DFT results

O₄₈SeTe₁₁W₄(201) slab [P-1] by DFT (r2SCAN) (remark: may be polar) -> surface energy σ 1.18 J/m²
Sr2La2NiO7 [C2] by HSEsol -> formation energy from the elements -2.73 eV/atom
HfSc(21-30) slab [P-6m2] by DFT (r2SCAN) -> surface energy σ 1.70 J/m²
CoOs₃Si₄(100) slab [Im-3m] by DFT (r2SCAN) -> surface energy σ 1.54 J/m²
NiHf(BO3)2 [R-3] by HSE06, on the structure from r2SCAN+U, of the electrons alone, at long wavelengths -> optical refractive index 1.881, linear birefringence 0.090
BaGdFe3B3F [P4/nmm] by DFT (r2SCAN) (remark: the magnetic order is undecided) -> net magnetic moment μ 0.49 Bohr magnetons per atom
GeSi₇ [P-43m] by DFT (r2SCAN) -> volume 20.4 Å³/atom
AcAs₂Ni₂(100) slab [Pnma], nonmagnetic calculation by DFT (PBEsol) -> E_vac − EF 4.38 eV